Compound & Space group & Method & Remark & Calculated fundamental gap from G0W0 without electron–hole interaction [eV] \\
\hline
monoclinic Ba$_{2}$(CN$_{2}$)I$_{2}$ & #12 & G₀W₀@r2SCAN, before the exciton & - & 5.70 \\
Er(OH)Se & P21/m & G₀W₀@r2SCAN, before the exciton & 4f levels left out & 3.88 \\
rhombohedral RbNdS$_{2}$ & #166 & G₀W₀@r2SCAN, before the exciton & 4f levels left out & 4.00 \\
Ca3Si2O7 & P21/c & G₀W₀@r2SCAN, before the exciton & - & 7.42 \\